Computed values

diamond cubic Si [Fd-3m], interstitial Ca, charge +2
functional: r2SCAN
remark: such values missed their lab check; one k-point can split like atoms by about 0.3 eV; the frozen core may make Si's shifts 10 to 20% too large
initial-state Si 2p binding-energy shift from the perfect crystal (mean over 4 atoms 2.6 Å from the defect's centre): 1.08 eV
initial-state Si 2p binding-energy shift from the perfect crystal (mean over 6 atoms 2.8 Å from the defect's centre): 0.86 eV
initial-state Si 2p binding-energy shift from the perfect crystal (mean over 5 atoms 4.6 Å from the defect's centre): 0.51 eV